Computed values

[r2SCAN] Fe₄B [P4/mbm, tetragonal]: atomic volume = 10.4 A^3/atom
[HSE06] TaGdSr₂O₆ [I4/m, tetragonal]: calculated E_gap = 5.23 eV
[r2SCAN] RbLi3O2 [C2/m]: mass per unit volume = 3.21 g/cm³, decomposition energy (negative if stable) = 49 meV per atom, cohesive energy of the solid = 3.56 eV/atom
[r2SCAN] ZrRhPb [F-43m]: mass per unit volume = 10.11 g/cm³, decomposition energy (negative if stable) = 32 meV per atom, cohesive energy of the solid = 5.20 eV/atom, N(EF) = 1.56 per eV per atom
[PBE] ZnAuYb [P6₃/mmc, hexagonal]: formation energy per atom = -0.63 eV/atom
[r2SCAN] Mn₃O₁₀P₂ [P1̄, triclinic] (remark: the magnetic order is undecided): magnetization M = 0.20 μB/atom
[r2SCAN] Ra₃AsAt₃ [Pmmm, orthorhombic]: mass per unit volume = 6.20 g/cm³, decomposition energy (negative if stable) = 43 meV per atom
[PBE] Mn4Fe2BeSi2 [Amm2]: maximum magnetic moment on an individual atom = 2.38 μB, volume magnetization μ0M = 1.01 T, magnitude of the spin polarization at the Fermi level = 35 %, energy advantage of parallel spin alignment over the best alternative arrangement = 38 meV per magnetic atom
[r2SCAN+rVV10] CrCsF₃ [P3₁21, trigonal]: atomic volume = 16.1 A^3/atom
[an optimally tuned hybrid with spin-orbit coupling] YSiF₇ [P2₁, monoclinic]: calculated E_gap = 13.52 eV
[r2SCAN+U] LiMnNbO4 [Imma]: atomic volume = 11.5 A^3/atom
[r2SCAN] CoAgF₃ [Imma, orthorhombic]: magnetization M = 0.00 μB/atom
[r2SCAN+U] Fe₂ClF₅ [I4₁md, tetragonal]: atomic volume = 18.8 A^3/atom
[r2SCAN+rVV10] AsIO₆ [R3, rhombohedral]: atomic volume = 12.5 A^3/atom
[r2SCAN] MnLiTe₂ [I4₁/amd, tetragonal]: mass per unit volume = 5.40 g/cm³, cohesive energy of the solid = 3.04 eV/atom, N(EF) = 0.204 per eV per atom
[HSE06] Au₂TlSeBr [P2₁/m, monoclinic]: calculated Eg (direct) = 1.70 eV